Computed values

Ba5Au2In(102) in I4/mcm, No. 140, top layer Au, then Ba by r2SCAN -> work function 2.48 eV
KTaS5 in P21/c, F on S's site, site 4e at 0.45 0.08 0.05 by r2SCAN with HSE06 band edges -> transition level above valence band (+1/0) 1.26 eV, transition level below conduction band (+1/0) 1.16 eV, transition level above valence band (0/-1) 1.38 eV, transition level below conduction band (0/-1) 1.04 eV
tetragonal germanium oxide, N(O)–As(Ge) by HSE06 -> transition level above valence band (+1/0) 1.54 eV, transition level below conduction band (+1/0) 2.20 eV
LiCuVO4 in Imma, (121) surface, ending in O over half a plane of Li and 3 O by r2SCAN -> moment within spheres of topmost atoms (Cu) 0.62 μB
Hf6PtAl2 in P-62m, (11-20) surface, ending in Hf over 2 Hf by r2SCAN -> work function 3.96 eV
In2GaF5 in C2/c, Sn on In's site by r2SCAN+rVV10 with HSE06 band edges (remark: further charges may be stable) -> zero phonon line (hole capture at charge 0) 2.01 eV, relaxation energy (hole capture at charge 0) 1.14 eV, mean phonon energy (hole capture at charge 0) 19 meV, lower bound on the Huang Rhys factor (hole capture at charge 0) 60.9, classical barrier to nonradiative capture (hole capture at charge 0) 0.17 eV, emission peak if radiative (hole capture at charge 0) 0.87 eV
YTa2N4 in Cmcm, (001) surface, ending in YN over N by r2SCAN -> work function 1.70 eV
CuHg2AlSe4 in I-4, No. 82, Si(Al) defect, at the allowed chemical potentials that minimize its formation energy by r2SCAN+rVV10 with HSE06 band edges -> formation energy with Fermi level in mid gap -0.02 eV
SrFeF5 in P21/c, (010) surface, ending in half a plane of F over F by r2SCAN+U -> moment within spheres of topmost atoms (Fe) 3.93 μB
Ba6Ni5O15 in R32, (01-12) surface, ending in O over Ni by r2SCAN+U -> outer atoms move out from slab middle (O) -0.10 Å
YWB4 in Pbam, No. 55, C(B) defect, Wyck. 4h, x/a = 0.13, y/b = 0.97, z/c = 0.5 by r2SCAN with HSE06 band edges -> transition level above valence band (+1/0) 0.42 eV, transition level below conduction band (+1/0) 0.01 eV
Ca6Ni2Ag in Immm, No. 71, V(Ca)^0 defect, Ca-rich growth conditions, 8l position at fractional coordinates 0, 0.3, 0.22 by r2SCAN -> unrelaxed formation energy 1.55 eV
low-temperature 4H-strontium manganese trioxide(010), top layer half a plane of Sr2O2, then 2 O, from the bulk band edges by r2SCAN+U -> electron affinity 2.53 eV
rock-salt zirconium(III) nitride(110) in Fm-3m, No. 225, top layer half a plane of ZrN, then ZrN by r2SCAN -> surface energy 2.27 J/m2
wurtzite AlN in P63mc, N vacancy, in the growth that favours it most by r2SCAN with HSE06 band edges -> formation energy with Fermi level in mid gap 1.79 eV
YSc2In3Se6(131) in C2/m, No. 12, top layer 2 Se, then YSc2In3Se2, from the bulk band edges by HSE06 -> electron affinity 2.88 eV
PrCoGa(100) in Pnma, No. 62, top layer Pr, then Co by r2SCAN -> work function 2.48 eV
zircon-type lanthanum orthovanadate, F(O) defect by r2SCAN with HSE06 band edges -> transition level above valence band (+1/0) 3.43 eV, transition level below conduction band (+1/0) 1.15 eV
Mo0.25W0.75O3 in P21/c, No. 14, chemically disordered alloy by r2SCAN -> energy of formation -2.25 eV/atom
SrBe2N2 in I4/mcm, N vacancy by r2SCAN with HSE06 band edges (remark: further charges may be stable) -> emission width at 300 K (electron capture at charge +2) 0.61 eV
Ba2TiO4 (dibarium titanate) in P21/c, No. 14, Al(Ti) defect by HSE06 -> zero phonon line (electron capture at charge 0) 4.51 eV, relaxation energy (electron capture at charge 0) 1.29 eV, mean phonon energy (electron capture at charge 0) 50 meV, lower bound on the Huang Rhys factor (electron capture at charge 0) 25.9, classical barrier to nonradiative capture (electron capture at charge 0) 2.00 eV, emission peak if radiative (electron capture at charge 0) 3.22 eV
ScAu2(001) in I4/mmm, No. 139, top layer Au, then Sc by r2SCAN -> surface energy 1.59 J/m2
BaMg5Bi4 in P-3m1, No. 164, Li(Mg) defect, 1b (0, 0, 0.5) by r2SCAN+rVV10 with HSE06 band edges -> transition level above valence band (0/-1) 0.01 eV, transition level below conduction band (0/-1) 0.58 eV
polar orthorhombic hafnium dioxide, vacancy-mediated Ta diffusion on the Hf sublattice, 3- charge state by RPA+ on r2SCAN's orbitals (remark: this method missed its lab check) -> migration barrier (along [0 0 1]) 2.88 eV